At the HSE level, an O vacancy (charge +1; the missing O was bonded to 3 Ga; nearest metals Ga at 1.9 Å, Ga at 1.9 Å, Ga at 2.2 Å, Ga at 2.9 Å and Zn at 3.4 Å) in amorphous InGaZnO4 generated with a cooling rate of 3 K/ps (remark: not checked against measurements; a learned potential made the glass) shows an energy relative to the mean of the two neighbouring charge states (positive if this form is never stable) of 1.78 eV.
According to r2SCAN+rVV10, polar orthorhombic (Pca21) Hf0.5Zr0.5O2 with uncompensated vacancies on 1.56% of the O sites ((111) film at +2% biaxial strain, one quasi-random Hf16Zr16O63 cell) has a mean Bader charge of Hf of 2.73 e, a mean Bader charge of Zr of 2.62 e and a mean Bader charge of O of -1.36 e.
At the DFT-LDA level, rs-GaN with 4.17 cation% Zn and 4.17 cation% Si (stress-free, one quasi-random Ga44Zn2Si2N48 cell) (remark: the same calculation in r2SCAN+rVV10 missed its lab check) shows an energy relative to the wurtzite phase of 863.2 meV per formula unit.
At the r²SCAN level, an O atom (bonded to 1 Ga and 2 Zn; 3.32 Å from the defect) at an O vacancy (charge +2; the missing O was bonded to 1 Ga and 2 Zn; nearest metals Zn at 2.0 Å, Ga at 2.1 Å, Zn at 2.3 Å, In at 3.5 Å and Ga at 3.6 Å) in amorphous indium gallium zinc oxide with an atomic ratio of In:Ga:Zn = 4:2:3 (remark: such values missed their lab check; a learned potential made the glass) shows a quadrupole coupling C_Q of ¹⁷O of 6.04 MHz and a field-gradient asymmetry η of 0.33.
At the optB88-vdW//rev-vdW-DF2 level, BF on the (110) surface of molybdenum (remark: the same calculation in rev-vdW-DF2 missed its lab check) shows a formation energy (against BH3(g), HF(g) and H2(g)) of -2.57 eV.
At the r2SCAN ΔSCF on r2SCAN+rVV10 geometries level, a W atom (in F4H2NW; bonded to 4 F and N, and to O of the surface) of the adsorbed product of the step O-WF5* + NH3 → O-WF4(NH2)* + HF (earlier: WF6 binds at O-H and loses F as HF) on α-cristobalite SiO2(101) with 4.9 single silanols per nm² (coverage 0.61 per nm²) (remark: its lab check passed, but had no case like this; its calibration, in a metal, may not carry over; the product may have lower forms; less sure, as electrons probably drifted into a level that the hole pulls down; functionals disagree widely; less sure for a transition metal in a compound) shows a core-level W 4f7/2 binding energy (from the vacuum level of the adsorbate-free surface, calibrated to one measured line) of 42.91 eV.
At the LAK level, LuCoGe2 (Cmcm) (r2SCAN structure, axes a < c < b) shows a ballistic conductance per area (across the (111) plane) of 0.671 ×10¹⁵ S/m².
According to HSE, interstitial H near the interface of monoclinic HfO2(001) on amorphous SiO2 (4.4 Å into the amorphous SiO2 from interface 2, bonded to 1 O at charge +1, bonded to 1 Si at charge -1) (remark: one site in one model) has a net spin moment (charge state -1) of 0.00 μB, a length of the H atom's shortest bond, to Si (charge state -1) of 1.459 Å and an intrinsic atomic orbital (IAO) charge of the H atom (charge state -1) of -0.18 e.
According to B2GP-PLYP-D3(BJ)//ωB97X-D3(BJ), the fragmentation of an isolated HfCl(OH) molecule into HfCl⁻ and OH upon electron attachment (remark: not checked against measurements; the spin-orbit correction may lower a closed shell slightly too much) has a thermochemical threshold energy at 0 K of 5.48 eV.
At the PBEsol + Boltzmann transport level, LiPd (P-6m2) (remark: the same calculation in r2SCAN missed its lab check) shows an electron mean free path at 295 K, as ρλ over the phonon-limited resistivity (along a) of 28.3 nm, an electron mean free path at 295 K, as ρλ over the phonon-limited resistivity (along c) of 33.9 nm, a current-weighted electron mean free path at 295 K (along a) of 29.7 nm and a current-weighted electron mean free path at 295 K (along c) of 36.6 nm.
According to HSE06 on r2SCAN geometries, an O atom (bonded to 1 Ga and 3 Zn; 3.19 Å from the defect) at interstitial H (charge -1; as a hydroxyl; nearest metals Zn at 2.4 Å, Zn at 2.5 Å, Zn at 2.6 Å, In at 2.8 Å and Zn at 3.1 Å) in amorphous indium gallium zinc oxide with an atomic ratio of In:Ga:Zn = 1:1:2 (remark: such values missed their lab check; a learned potential made the glass; it may ionize in a larger cell; metals trap two of the electrons, and in HSE06 such forms are almost never as stable as charge +1) has a quadrupole coupling C_Q of ¹⁷O of 4.03 MHz.
According to HSE06 ΔSCF on r2SCAN geometries, a C–vacancy defect pair (C(O)–Vac(O)) in monoclinic ZrO2 (P21/c) (charge -2, on the O site with 4 Zr at 2.15 to 2.27 Å, atom: Zr with 5 O at 2.09 to 2.26 Å and 1 C at 2.14 Å, 2.1 Å from the defect) (remark: such values missed their lab check, which had only other elements) has a core-level Zr 3d binding-energy shift (relative to the perfect crystal) of -2.26 eV.